DFT results

Ba2ZrPbO6 (P4/mmm)
functional: SevenNet-l3i5+D3(BJ) (machine-learned potential)
Hill-averaged shear modulus G_H: 76.28 GPa
Young's modulus (Voigt–Reuss–Hill average): 191.8 GPa
isotropic Poisson ratio (VRH): 0.257
polycrystalline longitudinal sound velocity: 5.731 km s⁻¹
transverse acoustic velocity v_T in polycrystalline form: 3.275 km s⁻¹
Debye temperature from elastic wave velocities: 433.4 K

rhombohedral GaInO₃ (R3c), +3% biaxial strain in the (0001) plane, other dimensions held
functional: AM05
strain energy: 26.63 meV/atom
average in-plane stress (σ_xx + σ_yy)/2 (tensile > 0): 11.77 GPa

orthorhombic NbTa₂Si₆ (C222), +1.5% biaxial strain in the (001) plane
functional: DFT (PBEsol)
average volume per atom: 15 Å³/atom

triclinic silver carbonate (Ag₂CO₃) (P1̄), on the lattice of Na2CO3
functional: revPBE+D3
calculated E_g (direct): 1.236 eV

trigonal ordered In₀.₅Ga₀.₅As (P3m1)
functional: DFT (PBE)
average volume per atom: 27 Å³/atom

orthorhombic ordered Ge₀.₃₇₅Si₀.₆₂₅ (Amm2), -2.4% uniaxial strain along [010]
functional: DFT (PBEsol)
average volume per atom: 21 Å³/atom

orthorhombic NiPd₃Co₄ (Amm2), -3% biaxial strain in the (001) plane
functional: DFT (PBE)
average DOS within approximately ±0.2 eV of the Fermi level: 0.942 states/eV per atom
spin polarisation near the Fermi level: -69.45 %
max. atomic spin moment m_s: 1.840 μB

trigonal ordered In₀.₅Al₀.₅Sb (P3m1)
functional: DFT (PBEsol)
average volume per atom: 32 Å³/atom

normal spinel cobalt gallate
functional: PBE+U
max. atomic spin moment m_s: 2.710 μB

rhombohedral zinc orthotellurate (Zn₃TeO₆) (R3), on the lattice of Ni3TeO6
functional: HSEsol
calculated E_g (direct): 3.372 eV

SiGe (P3m1)
functional: Tersoff (force field)
average volume per atom: 21 Å³/atom

ordered W₀.₅Mo₀.₅S₂, two-dimensional structure, +1.5% uniaxial strain in its plane, at right angles to a shortest lattice vector, other dimensions held
functional: PET-OMAD-S (machine-learned potential)
strain energy: 2.688 meV/atom
in-plane uniaxial stress (+ tensile, − compressive): 2.007 N/m

hexagonal GaSr₆N₅ (P6₃/mcm)
functional: DFT (PBE)
Debye temperature from elastic wave velocities: 303.6 K

orthorhombic Sn₂NiCu₂Ag₃ (Pmm2)
functional: DFT-LDA
average volume per atom: 15 Å³/atom

pyrite-type MgTe2 (Pa-3)
functional: HSE06@PBE
calculated E_g (direct): 1.710 eV

monoclinic Al₅Zn₂ (C2/m)
functional: MACE-MPA-0 (machine-learned potential)
lowest q = 0 optical phonon frequency ν_opt (minus sign if imaginary): 64.80 cm^-1

orthorhombic TiSi₂O₆ (C222), +1% biaxial strain in the (001) plane
functional: PW91
calculated energy gap: 4.0 eV

tetragonal Ni₆Pt₅Mn (P4/mmm), +2% biaxial strain in the (001) plane
functional: DFT-LDA
average DOS within approximately ±0.4 eV of the Fermi level: 1.609 states/eV per atom
spin polarisation near the Fermi level: -22.42 %
max. atomic spin moment m_s: 3.290 μB

tetragonal GaAgSeTe (P4mm), on the lattice of InGaSeTe
functional: DFT (PBEsol)
remark: doubtful
average DOS within approximately ±0.2 eV of the Fermi level: 0.530 states/eV per atom

tetragonal Cs₃BrI₂ (P4/mmm), +1% biaxial strain in the (001) plane
functional: DFT (PBEsol)
directionally averaged hole effective mass (harmonic mean): 1.065 m0
strain energy: 0.738 meV/atom
average in-plane stress (σ_xx + σ_yy)/2 (tensile > 0): 0.291 GPa

CuBr2 (C2/m), +1.6% biaxial strain in the (001) plane
functional: GFN1-xTB (tight binding)
remark: doubtful: it relaxed to a cell whose proportions differ from the given one's by over 8%
average DOS within approximately ±0.2 eV of the Fermi level: 1.055 states/eV per atom
average electron speed at the Fermi level: 1.866 10⁵ m/s
strain energy: 2.531 meV/atom
average in-plane stress (σ_xx + σ_yy)/2 (tensile > 0): 1.135 GPa

In2SeS, sheet
functional: DFT (r2SCAN)
remark: without LO-TO splitting
highest-frequency Γ mode without LO–TO splitting: 276 cm^-1

hexagonal WVMo₂S₈ (P6̄m2)
functional: PBE+D3(BJ)
average volume per atom: 17 Å³/atom

monoclinic MoTiMn₂O₇ (Cm), on the lattice of Mn2GeMoO7
functional: DFT (PBEsol)
mean distance to the closest neighbouring atom: 1.840 angstrom
⟨d_NN⟩ (Ti site, 4-fold coordination): 1.838 angstrom